Zr-Cu-Au compound Zr2Cu2Au in P4/mbm, #127, Au-197 Moessbauer spectrometry
functional: r2SCAN
quadrupole splitting (Au): 3.20 mm/s
field gradient Vzz (Au): 30.1 ×10²¹ V/m²
field gradient's asymmetry (Au): 0.00

thorium iridium bromide Th2IrBr2 in R-3m, #166, Ir-193 Moessbauer spectrometry
functional: r²SCAN+rVV10
quadrupole splitting (Ir): -2.93 mm/s
field gradient Vzz (Ir): -19.0 ×10²¹ V/m²
field gradient's asymmetry (Ir): 0.00

gold selenide Au2Se in P4/nmm, #129, Au-197 Moessbauer spectrometry
functional: r²SCAN+rVV10
quadrupole splitting (Au): -3.20 mm/s
field gradient Vzz (Au): -27.1 ×10²¹ V/m²
field gradient's asymmetry (Au): 0.84

Au-Zn compound AuZn2 in Cmcm, #63, Au-197 Moessbauer spectrometry
functional: r2SCAN
quadrupole splitting (Au): -0.66 mm/s
field gradient Vzz (Au): -6.19 ×10²¹ V/m²
field gradient's asymmetry (Au): 0.21

Sr-Au-Ga-Sn compound SrAu2Ga2Sn in P-3m1, #164, Au-197 Moessbauer spectrometry
functional: r2SCAN
quadrupole splitting (Au): 1.61 mm/s
field gradient Vzz (Au): 15.1 ×10²¹ V/m²
field gradient's asymmetry (Au): 0.00

lanthanum palladium gold germanide La2Pd4Au2Ge in I4/mmm, #139, Au-197 Moessbauer spectrometry
functional: r2SCAN
quadrupole splitting (Au): -2.43 mm/s
field gradient Vzz (Au): -22.9 ×10²¹ V/m²
field gradient's asymmetry (Au): 0.00

Ti-Cu-Au compound TiCu2Au2 in C2/m, #12, Au-197 Moessbauer spectrometry
functional: r2SCAN
quadrupole splitting (Au): -0.95 mm/s
field gradient Vzz (Au): -8.26 ×10²¹ V/m²
field gradient's asymmetry (Au): 0.70

Ba6IrP2Br3 in C2/m, #12, Ir-193 Moessbauer spectrometry
functional: r²SCAN+rVV10
quadrupole splitting (Ir): 0.02 mm/s
field gradient Vzz (Ir): 0.142 ×10²¹ V/m²
field gradient's asymmetry (Ir): 0.78

Y3RhIr2InSn2 in Amm2, #38, Ir-193 Moessbauer spectrometry
functional: r2SCAN
quadrupole splitting (Ir): 5.93 mm/s
field gradient Vzz (Ir): 38.1 ×10²¹ V/m²
field gradient's asymmetry (Ir): 0.25

Y-Ag-Au compound YAgAu in I4mm, #107, Au-197 Moessbauer spectrometry
functional: r2SCAN
quadrupole splitting (Au): -1.43 mm/s
field gradient Vzz (Au): -13.5 ×10²¹ V/m²
field gradient's asymmetry (Au): 0.00

Mg-Au-Zn compound MgAu2Zn4 in P42/mnm, #136, Au-197 Moessbauer spectrometry
functional: r2SCAN
quadrupole splitting (Au): 2.84 mm/s
field gradient Vzz (Au): 26.7 ×10²¹ V/m²
field gradient's asymmetry (Au): 0.06

Ca3PdAu in P21/c, 197Au Mössbauer spectrum
functional: r2SCAN
quadrupole splitting (Au): -1.18 mm/s
field gradient Vzz (Au): -11.0 ×10²¹ V/m²
field gradient's asymmetry (Au): 0.30